Crystal, Symmetry, System, Method, Result
tetragonal lithium actinium vanadium oxide (Li₂AcV₂O₆), P4/mmm, "double counting: following, bands: r2scan, kelvin: 600", r2SCAN+DMFT at 600 K, magnetic-ion share of the DMFT DOS at the gap edge where that share is smaller (0 if gapless or if a wide band sets the gap) 0.00 %
tetragonal Cr-Mn-Al compound Cr₄MnAl₂, I4/mmm, "double counting: fixed, bands: r2scan, kelvin: 600", r2SCAN+DMFT at 600 K with a fixed double counting, magnetic-ion share of the DMFT DOS at the gap edge where that share is smaller (0 if gapless or if a wide band sets the gap) 0.00 %
cubic Ti-Mn-Ru-Al compound TiMnRuAl, F4̄3m, "double counting: fixed, bands: r2scan, kelvin: 600", r2SCAN+DMFT at 600 K with a fixed double counting, magnetic-ion share of the DMFT DOS at the gap edge where that share is smaller (0 if gapless or if a wide band sets the gap) 0.00 %
rhombohedral manganese palladium sulfide (Mn₂Pd₃S₆), R3̄m, "double counting: fixed, kelvin: 600", r2SCAN+DMFT at 600 K with a fixed double counting, magnetic-ion share of the DMFT DOS at the gap edge where that share is smaller (0 if gapless or if a wide band sets the gap) 0.00 %
monoclinic cobalt palladium platinum germanide (Co₂PdPtGe₂), P2₁/m, -, r2SCAN+DMFT at 600 K with a fixed double counting, magnetic-ion share of the DMFT DOS at the gap edge where that share is smaller (0 if gapless or if a wide band sets the gap) 0.00 %
cubic Ti-W-Fe compound TiW₃Fe₄, Im3̄m, "double counting: fixed, bands: r2scan, kelvin: 600", r2SCAN+DMFT at 600 K with a fixed double counting, magnetic-ion share of the DMFT DOS at the gap edge where that share is smaller (0 if gapless or if a wide band sets the gap) 0.00 %
tetragonal Gd-Sc-Fe compound GdSc₄Fe₅, P4/m, "double counting: fixed, bands: r2scan, kelvin: 600", r2SCAN+DMFT at 600 K with a fixed double counting, magnetic-ion share of the DMFT DOS at the gap edge where that share is smaller (0 if gapless or if a wide band sets the gap) 0.00 %
tetragonal titanium aluminum carbide (Ti₈AlC₄), I4/m, -, r2SCAN+DMFT at 600 K with a fixed double counting, magnetic-ion share of the DMFT DOS at the gap edge where that share is smaller (0 if gapless or if a wide band sets the gap) 0.00 %
tetragonal calcium nickel nitride (CaNiN), P4₂/mmc, "double counting: fixed, bands: r2scan, kelvin: 600", r2SCAN+DMFT at 600 K with a fixed double counting, magnetic-ion share of the DMFT DOS at the gap edge where that share is smaller (0 if gapless or if a wide band sets the gap) 0.00 %
cubic ordered Zr₀.₂₅Ti₀.₇₅N, Pm3̄m, -, r2SCAN+DMFT at 600 K with a fixed double counting, magnetic-ion share of the DMFT DOS at the gap edge where that share is smaller (0 if gapless or if a wide band sets the gap) 0.00 %
hexagonal cobalt palladium silicide (CoPd₇Si₄), P6̄2m, "double counting: fixed, bands: pbesol, kelvin: 600", PBEsol+DMFT at 600 K with a fixed double counting, magnetic-ion share of the DMFT DOS at the gap edge where that share is smaller (0 if gapless or if a wide band sets the gap) 0.00 %
trigonal manganese aluminum germanide (MnAl₂Ge₂), P3̄m1, "double counting: fixed, bands: r2scan, kelvin: 600", r2SCAN+DMFT at 600 K with a fixed double counting, magnetic-ion share of the DMFT DOS at the gap edge where that share is smaller (0 if gapless or if a wide band sets the gap) 0.00 %; mean persistent Mn moment (DMFT) 3.94 Bohr magnetons